formula	symmetry	case	method	remark	result
reaction Hf(CH3)2Cp2* → Hf(CH2)(CH3)Cp2* + H* on Si-terminated HfSi(210) (axes b < c < a)	-	-	RPBE//rev-vdW-DF2	this method puts whole depositions too far uphill	reaction energy (each species adsorbed separately) 0.45 eV
hydroxylated α-Al2O3(0001), with 15.3 bridging OH per nm²	-	reaction O-H* + Si3H8 → O-SiH2(SiH3)* + SiH4 (first ligand exchange), 1.37 nm² cell	r2SCAN+rVV10	-	zero-point correction to the activation barrier (from the adsorbed state) -0.08 eV; zero-point correction to the transition-state energy (relative to the separated reactants) -0.04 eV; zero-point correction to the adsorption energy before reaction 0.04 eV; zero-point correction to the reaction energy (from the separated reactants to the separated products) -0.09 eV
a single Mo adatom on Ag(111) under 3% of biaxial compression	-	-	r2SCAN+rVV10	-	distance to the nearest Ag atom (at its lowest site) 2.83 Å; height above the clean surface's outermost atom (at its lowest site) 2.27 Å; Bader charge (at its lowest site) 0.38 e; magnitude of its Hirshfeld spin moment (at its lowest site) 4.68 μB; energy in the hcp hollow less that in the fcc hollow 0.007 eV
reaction CoCp(CO)2(g) + 5 O2(g) → Co(s) + 5 CO2(g) + 2 CO(g) + 5/2 H2(g)	-	-	RPBE//rev-vdW-DF2	this method missed its lab check, putting depositions too far uphill	electronic reaction energy -18.53 eV; reaction free energy with each gas at 1 bar (200 °C) -20.91 eV; reaction free energy with each gas at 1 bar (300 °C) -21.33 eV; reaction free energy with each gas at 1 bar (400 °C) -21.75 eV
In-Zn-O in the amorphous phase (In:Zn at. ratio 1:3)	-	Zn atom (bonded to 4 O; 2.87 Å from the defect) at interstitial H (charge +1; as a hydroxyl; nearest metals Zn at 2.2 Å, Zn at 2.5 Å, In at 2.7 Å, In at 2.8 Å and Zn at 2.8 Å)	DFT (r2SCAN)	not checked against measurements; a learned potential made the glass; without the cell's charged background, about 0.2 eV higher per unit of positive charge; with the core hole its sign may differ	initial-state Zn 1s binding-energy shift (relative to its element's mean in the defect-free film) -0.09 eV; initial-state Zn 1s binding-energy shift (relative to the same atom without the defect) 0.01 eV
cyclo-C(CH₂CH₃)(SiH₂)CHCHCHCH adsorption structure on CoSi₂(110) with Co/Si surface termination	-	-	rev-vdW-DF2	-	net Bader charge on the adsorbate -1.05 e; work function change on adsorption (one adsorbate per 1.21 nm²) -0.67 eV; highest harmonic wavenumber of the adsorbate 3091 cm-1
MoC	No. 187	cleavage fracture on (0001) planes, WC-type structure, cut between atomic planes 1.41 Å apart, with Mo outermost on one side and C on the other	DFT (r2SCAN)	-	rigid separation energy (at a rigid opening of 0.15 Å) 0.384 J/m²; rigid separation energy (at a rigid opening of 0.3 Å) 1.322 J/m²; rigid separation energy (at a rigid opening of 0.45 Å) 2.539 J/m²; rigid separation energy (at a rigid opening of 0.56 Å) 3.503 J/m²; rigid separation energy (at a rigid opening of 0.6 Å) 3.855 J/m²; rigid separation energy (at a rigid opening of 0.8 Å) 5.551 J/m²
Ga-Zn-O in the amorphous phase (Ga:Zn at. ratio 2:1)	-	Ga atom (bonded to 4 O; 3.36 Å from the defect) at an O vacancy holding one H (charge +1; as H on metal; the missing O was bonded to 3 Ga; nearest metals Ga at 1.8 Å, Ga at 1.9 Å, Ga at 2.8 Å, Ga at 3.5 Å and Ga at 3.7 Å)	DFT (r2SCAN)	such values missed their lab check; a learned potential made the glass; includes a lasting rearrangement of the glass	quadrupole coupling C_Q of ⁷¹Ga 14.3 MHz; field-gradient asymmetry η 0.28
strontium and niobium co-doped tetragonal-phase HfO₂ (P42/nmc), at 6.25% and 12.5% of cation sites, respectively	-	stress-free, one quasi-random Hf26Nb4Sr2O64 cell	DFT (r2SCAN)	not checked against measurements; the tetragonal cell is distorted, and is tetragonal only on average	computed band gap (counting any defect levels) 3.71 eV
(011̄2) InF₃	-	ligand transfer F* + SiBr4 → Br* + SiFBr3, which hands Br to a top In atom (originally bonded to 6 F), 1.17 nm² cell	r2SCAN+rVV10	this method missed its lab check on barriers; a more strongly bound state lies off this path	overall barrier (largest rise from any state to a later one, desorption included) 0.28 eV
oxygen interstitial (O_i) in the vicinity of the monolayer WSe₂/a-HfO₂ interface	-	0.2 Å into the monolayer WSe2 from interface 1, bonded to 1 Hf + 1 Se at charge 0, bonded to 3 Hf at charge -2	TASK	one site in one model; a metastable level in HSE06; the same calculation in HSE06 missed its lab check	transition level above valence band of monolayer WSe2 (0/-1) 1.31 eV
ScF₃(100) at its fivefold site	-	reaction Sc* + 3 F* + N2H4(g) → Sc vacancy + ScF3(N2H4)(g) at a top Sc atom (originally bonded to 5 F), 1.62 nm² cell	ωB97M-V//r2SCAN+rVV10	not checked against measurements; includes a rearrangement of the surface; the vacancy's form may be peculiar to r2SCAN+rVV10	overall reaction energy per atom removed 3.94 eV
bare β-Si3N4(0001)	-	band of the antisymmetric C-H stretch of CH3 bonded to N (the 2nd highest in wavenumber of 3 such; one mode per cell) at the reacting site after the step SiMe3(NMe2) → SiMe3* + NMe2*, 1.5 nm² cell	rev-vdW-DF2	the product may have lower forms	mean length of the stretching bonds 1.101 Å
Pd₂Si	No. 189	vacancy-mediated La diffusion, on Pd's site, paired with a vacancy of Pd	DFT (r2SCAN)	not checked against measurements; the host rearranges differently round the pair and the lone vacancy	solute-vacancy binding energy (positive if they attract) 0.66 eV
Al–O scission reaction between HBr and a water-solvated aluminum silicate cluster (Al(OH)₂(H₂O)-OSi(OH)₃)	-	3 further explicit waters, etchant at 1 mol/L, its parts already together, a path on which the metal first binds the new group	r2SCAN-D4/SMD//B3LYP-D4	this method missed its lab check; includes the metal's uptake of water; the metal may hold too few waters; forms with a further bridge, which can be much lower, were left out	Gibbs energy of the reactant complex relative to the separated reactants (25 °C) -36.2 kJ/mol
quartz (SiO₂)	No. 154	complex of O-site S and O-site N, charge 0, spin 1/2, about C1 symmetry, nucleus: Si with 2 O at 1.61 to 1.62 Å, 1 N at 1.68 Å and 1 S at 2.09 Å, 1.68 Å from the atom with the most spin	r2SCAN on HSE06 geometries	-	net spin on the atom (in its Voronoi cell) -0.006 electrons